Calculated properties

When a free-standing (110) film of 10 cation layers cut from zinc blende (F-43m) ZnO (2×2 slab with H$_2$O adsorbed on both sides, 3 per 58 Å² on each, indexed to a 4.5 × 4.5 × 4.5 Å cell) is calculated with LDA on r2SCAN+rVV10 geometries (remark: not checked against measurements), the energy relative to the bulk wurtzite (P63mc) phase and free H2O at 0 K is 1.4 meV per cation and the energy of the crystal that it was cut from relative to the bulk wurtzite (P63mc) phase is 13.2 meV per cation.